Computed values

HSE06 + spin-orbit coupling gives holes in Sr4Nb2O9 (P63/m) a maximum PF/τ at 300 K of 14 ×10¹⁰ W/(m K² s), a maximum PF/τ at 600 K of 14 ×10¹⁰ W/(m K² s) and a maximum PF/τ at 900 K of 14 ×10¹⁰ W/(m K² s).